Compound & System & Method & r(H–F) for the bond being broken [Å] & Order of the breaking hydrogen-fluorine bond from Mayer analysis & Length of the forming Si–F bond [Å] & Mayer's bond order for the nascent silicon-fluorine bond \\
\hline
the transition state of the gas-phase reaction HF + Si(OSiH3)3 → H + SiF(OSiH3)3 & doublet path; second reactant: a molecular model of an E′ centre, which is a threefold Si with an unpaired electron; surface modeled: silica & ωB97X-D3(BJ) & 1.31 & 0.35 & 2.15 & 0.38 \\